First-principles data

Within DFT (LDA), SrTiO3 (Amm2) (+3% axial strain along [001] at fixed cross-section) is found to have a theoretical E_g of 1.86 eV. In the lab, unstrained SrTiO3 (perovskite) shows a band gap of 3.2 eV (approximate value).

NbSiC2 (P3m1) (under an applied pressure of 8 GPa) was studied in LAK (remark: doubtful: the average over energy may be far from the value at the Fermi level itself, and can even change the other way), where its near-Fermi-level density of states (DOS, window half-width ≈ 0.4 eV) equals 0.229 states/eV per atom.

NbW3S8 (Imm2) (biaxially strained by -2% in the (010) plane) was studied in r²SCAN+D3(BJ), where its near-Fermi-level density of states (DOS, window half-width ≈ 0.4 eV) equals 0.256 states/eV per atom, its ΔE vs. the undeformed cell equals 14.26 meV/atom and its avg. in-plane stress (+ = tension) equals -6.342 GPa.

Cs2TlGaBr3F3 (R3m) was studied in DFT-PBE, where its theoretical E_g equals 1.46 eV.

Within r²SCAN+rVV10, PbSrSn2O6 (I-42m) is found to have an average volume per atom of 13.2 Å^3/atom.

Within r²SCAN+rVV10, MgZnGe2O6 (R3) is found to have a B_0 of 195 GPa.

Within WC, MgH2 (Pa-3) is found to have a theoretical E_g of 2.44 eV.

Within GLLB-SC, HfSi2O6 (C222) (remark: doubtful) is found to have a reciprocal of the direction-averaged inverse hole effective mass of 2.547 mₑ.